Calculated properties

With r2SCAN meta-GGA, we obtain for F on O's site next to a vacancy of O in monoclinic HfO2 (P21/c) a binding energy of the complex (isolated defects minus complex) for F_{O}^+ + Vac_{O}^2+ -> (F_{O}-Vac_{O})^3+ of -0.37 eV, a binding energy of the complex (isolated defects minus complex) for F_{O}^+ + Vac_{O}^+ -> (F_{O}-Vac_{O})^2+ of -0.23 eV, a binding energy of the complex (isolated defects minus complex) for F_{O}^+ + Vac_{O}^0 -> (F_{O}-Vac_{O})^+ of 0.02 eV and a binding energy of the complex (isolated defects minus complex) for F_{O}^+ + Vac_{O}^- -> (F_{O}-Vac_{O})^0 of 0.32 eV.